Computed values

With DFT-PBEsol, we obtain for AgCoNiRh (Cmm2) an E_form of 0.3 eV per atom.
With DFT-r2SCAN, we obtain for MnRu4Sn3 (I4/mmm) a density of states N(E) averaged over approximately EF ± 0.4 eV of 0.453 states/eV per atom, a Voigt–Reuss–Hill shear modulus of 96.65 GPa, an aggregate Young's modulus Y (VRH) of 248.8 GPa, a highest Γ-point phonon frequency of the simulation cell of 242.4 cm⁻¹, a maximum spin magnetic moment on a single atom of 3.989 μB and a Poisson's ratio from the Hill-averaged bulk and shear moduli of 0.287.
With HSE06@PBE, we obtain for Hf3O8Zr (P-4m2) a computed band-gap energy of 6.4 eV.
With HSE12s, we obtain for Ti2CoAl4 (Cm) an average volume per atom of 15 Å^3/atom.
Calculations on PbRb2S2 (Ibam) with AK13 (remark: doubtful) yield a direction-averaged hole mass mh (harmonic mean) of 5.617 m0.
With DFT-PBEsol, we obtain for Ca6HfS8 (Fm-3m) ([111] axis strained by +3%, remaining dimensions unchanged) a me* of 0.54 m0.
With vdW-DF-C09, we obtain for AuGaGeSe4 (I-4) a Debye temperature from elastic constants of 201.9 K.
With DFT-HSE06, we obtain for AgAl3Pr (I4mm) ((100) plane strained biaxially by +1.5%) a density of states N(E) averaged over approximately EF ± 0.2 eV of 0.216 states/eV per atom, a spin polarisation of the electronic states near the Fermi level of -3.69 %, a maximum spin magnetic moment on a single atom of 2.034 μB, an elastic strain energy of 2.993 meV/atom and a mean in-plane stress (negative in compression) of 1.980 GPa.
With PBEsol+DMFT, we obtain for BaNiS2O8 (R-3) (on the lattice of BaNiSe2O8) a highest long-lived on-site d-electron moment in the paramagnetic (PM) phase of 1.894 μB and a largest equal-time local magnetic moment of any d shell of 1.923 μB.
Calculations on Al3Co2W3 (P-62m) ((11-20) plane strained biaxially by +2.4%) with DFT-r2SCAN yield a lattice strain Δd/d0 of the (11-20) planes of -2.565 %.
Calculations on As2GaNi7 (I4/mmm) with MACE-MPA-0 (machine-learned potential) yield an elastic modulus C44 of 84.06 GPa, a Poisson's ratio from the Hill-averaged bulk and shear moduli of 0.361, a longitudinal sound velocity vl (polycrystalline) of 5.315 km s⁻¹, a transverse acoustic velocity vT in polycrystalline form of 2.475 km s⁻¹ and a Debye temperature from elastic constants of 355.1 K.
With DFT-HSE06, we obtain for AgCo4Sn5 (P4/mmm) a computed band-gap energy of 0.0 eV.